Computed values

- monoclinic Mo3AlN5 (C2/m, No. 12): r2SCAN meta-GGA net magnetic moment 0.00 μB per atom
- Ba2SrFeN3 (C2/m): r2SCAN meta-GGA net magnetic moment 0.00 μB per atom
- monoclinic Co6C9H14Se6 (Cm, No. 8): r2SCAN meta-GGA net magnetic moment 0.00 μB per atom
- monoclinic Ti2ON2 (C2/m, No. 12): r²SCANh net magnetic moment 0.00 μB per atom
- tetragonal GeTeS (I-42d, No. 122): r²SCAN+rVV10 net magnetic moment 0.00 μB per atom
- monoclinic GeTeSe (P2_1/m, No. 11): vdW-DF-cx net magnetic moment 0.00 μB per atom
- hexagonal CdTe (cadmium telluride) (P6_422, No. 181): r²SCAN+rVV10 net magnetic moment 0.00 μB per atom
- rhombohedral Mo3WN6 (R3, No. 146): r2SCAN meta-GGA (remark: the magnetic order is undecided) net magnetic moment 0.00 μB per atom
- monoclinic Ag2Se (silver selenide) (C2/m, No. 12): HSE06 hybrid DFT net magnetic moment 0.00 μB per atom
- rhombohedral CrZn2S4 (R3m, No. 160): r²SCAN+rVV10 net magnetic moment 0.29 μB per atom
- triclinic Ga2Ag3P3 (P1, No. 1): r²SCAN+rVV10 net magnetic moment 0.00 μB per atom
- rhombohedral GeSb4Se4 (R-3m, No. 166): r²SCAN+D4 net magnetic moment 0.00 μB per atom
- Sc2AsTe2 (R-3m): rev-vdW-DF2 net magnetic moment 0.00 μB per atom
- monoclinic Sn3AlInN4 (Pm, No. 6): r²SCAN+rVV10 net magnetic moment 0.00 μB per atom
- monoclinic W2BaO7 (P2_1/c, No. 14): r2SCAN meta-GGA net magnetic moment 0.00 μB per atom
- monoclinic Fe6SiB (P2_1/m, No. 11): r2SCAN meta-GGA net magnetic moment 1.81 μB per atom